{"formula": "MoSeTe", "sg": "No. 164", "case": "2D sheet, 1L nanosheet", "xc": "optB88-vdW", "remark": "doubtful", "electron affinity [eV]": 3.1}
{"formula": "CdMg2O4Zn", "sg": "No. 99", "xc": "PBE", "hole mass (harmonic mean over directions) [m_e]": 0.676}